First-principles data

compound	symmetry	system	theory	result
InNi₄Y	No. 216	neutral missing yttrium atom, 24-site supercell	DFT (r2SCAN)	average displacement of first-nearest-neighbor atoms away from the defect site -0.094 Å; greatest distance moved by any host atom 0.498 Å
Ag₆Sn₂Sr	No. 123	neutral missing tin atom, 36-site supercell	DFT (r2SCAN)	average displacement of first-nearest-neighbor atoms away from the defect site -0.110 Å; greatest distance moved by any host atom 0.222 Å
Cu₂NiSc₃	No. 65	neutral antisite scandium on the nickel sublattice, 24-site supercell	DFT (r2SCAN)	average displacement of first-nearest-neighbor atoms away from the defect site 0.183 Å; greatest distance moved by any host atom 0.255 Å
Zr3TaS8	R-3m	neutral S vacancy (next to 1 Ta and 2 Zr), 24-atom cell	r2SCAN+D3(BJ)	average displacement of first-nearest-neighbor atoms away from the defect site 0.314 Å; greatest distance moved by any host atom 0.457 Å
BiIn₉Sn₂	No. 123	neutral antisite bismuth on the tin sublattice, 24-site supercell	DFT (r2SCAN)	average displacement of first-nearest-neighbor atoms away from the defect site 0.018 Å
AlAs₃Ga₃N	No. 6	neutral missing gallium atom (site 2 of 3), 32-site supercell	DFT (r2SCAN)	average displacement of first-nearest-neighbor atoms away from the defect site -0.313 Å; greatest distance moved by any host atom 0.416 Å
AlAu₂Zn₂	No. 13	neutral antisite aluminum on the zinc sublattice (12-fold site), 30-site supercell	DFT (r2SCAN)	average displacement of first-nearest-neighbor atoms away from the defect site 0.000 Å; greatest distance moved by any host atom 0.066 Å
RhSi₃U₂	No. 191	neutral antisite rhodium on the uranium sublattice (next to 12 Si), 36-site supercell	DFT-PBEsol	average displacement of first-nearest-neighbor atoms away from the defect site -0.216 Å; greatest distance moved by any host atom 0.467 Å
Al₃Ir₂RhZr₃	No. 157	neutral antisite aluminum on the iridium sublattice, 27-site supercell	DFT (r2SCAN)	average displacement of first-nearest-neighbor atoms away from the defect site 0.050 Å; greatest distance moved by any host atom 0.109 Å
Pd3Au2Al	C2/m	neutral Al vacancy, 36-atom cell	DFT (r2SCAN)	average displacement of first-nearest-neighbor atoms away from the defect site -0.013 Å; greatest distance moved by any host atom 0.103 Å
Ga₂InP₃	No. 5	neutral missing gallium atom (site 1 of 2), 36-site supercell	DFT (r2SCAN)	average displacement of first-nearest-neighbor atoms away from the defect site -0.132 Å; greatest distance moved by any host atom 0.191 Å
Ge₁₄SiSn	No. 160	neutral missing germanium atom (site 1 of 14), 48-site supercell	DFT (r2SCAN)	average displacement of first-nearest-neighbor atoms away from the defect site -0.323 Å; greatest distance moved by any host atom 0.392 Å
Mo₄Si₃Ta	No. 15	neutral antisite molybdenum on the silicon sublattice (next to 8 Mo and 2 Si), 32-site supercell	DFT (r2SCAN)	average displacement of first-nearest-neighbor atoms away from the defect site 0.047 Å; greatest distance moved by any host atom 0.062 Å
Ti3NbC2N2	Pm	neutral Ti vacancy (site 2 of 4), 32-atom cell	DFT (r2SCAN)	average displacement of first-nearest-neighbor atoms away from the defect site 0.088 Å; greatest distance moved by any host atom 0.117 Å
GeLi₂RaSe₄	No. 121	neutral missing selenium atom, 32-site supercell	DFT (r2SCAN)	average displacement of first-nearest-neighbor atoms away from the defect site 0.106 Å; greatest distance moved by any host atom 0.407 Å
VHf2NbO8	Cmm2	neutral O vacancy (site 2 of 4), 24-atom cell	DFT-PBEsol	average displacement of first-nearest-neighbor atoms away from the defect site 0.122 Å; greatest distance moved by any host atom 0.212 Å
Cd2HgS2Se	I-4m2	neutral Se-on-S antisite, 30-atom cell	DFT (r2SCAN)	average displacement of first-nearest-neighbor atoms away from the defect site 0.087 Å; greatest distance moved by any host atom 0.100 Å
AuCu5Ga2	I4/mmm	neutral Ga-on-Cu antisite (next to 8 Cu and 4 Ga), 32-atom cell	DFT (r2SCAN)	average displacement of first-nearest-neighbor atoms away from the defect site 0.032 Å; greatest distance moved by any host atom 0.085 Å
Cd4HgS2Se3	Cm	neutral Se vacancy (next to 3 Cd and 1 Hg), 30-atom cell	DFT (r2SCAN)	average displacement of first-nearest-neighbor atoms away from the defect site -0.249 Å; greatest distance moved by any host atom 1.620 Å
NbW3Se4Te4	P3m1	neutral W-on-Se antisite (site 2 of 4), 36-atom cell	r2SCAN+rVV10	average displacement of first-nearest-neighbor atoms away from the defect site -0.185 Å; greatest distance moved by any host atom 0.188 Å
HfZrCTe	P-3m1	neutral C vacancy (next to 6 Zr), 32-atom cell	DFT (r2SCAN)	average displacement of first-nearest-neighbor atoms away from the defect site 0.076 Å; greatest distance moved by any host atom 0.077 Å
MoPd5	Cmmm	neutral Pd-on-Mo antisite, 36-atom cell	DFT (r2SCAN)	average displacement of first-nearest-neighbor atoms away from the defect site 0.045 Å; greatest distance moved by any host atom 0.055 Å
SnPtSe4	P-3m1	neutral Pt vacancy, 48-atom cell	r2SCAN+D3(BJ)	average displacement of first-nearest-neighbor atoms away from the defect site -0.113 Å; greatest distance moved by any host atom 0.786 Å
LaB2C	R-3m	neutral C-on-B antisite, 48-atom cell	DFT (r2SCAN)	average displacement of first-nearest-neighbor atoms away from the defect site -0.106 Å; greatest distance moved by any host atom 0.106 Å